When the band of the antisymmetric C-H stretch of CH3 bonded to N (the 2nd highest in wavenumber of 3 such; 3 modes per cell) at the reacting site after the step Hf-O-H* + SiH(NMe2)3 → Hf-O-SiH(NMe2)2* + HNMe2 (earlier: HfCl4 binds at O-H and loses Cl as HCl, then H2O replaces the grafted group's Cl with OH, releasing HCl (three times)) on SiO2(101) (α-cristobalite, 4.9 single silanols/nm²) (cell area 1.6 nm²) is calculated with rev-vdW-DF2 (remark: the product may have lower forms), the mean internuclear distance r of the bonds taking part in the stretch is 1.104 Å.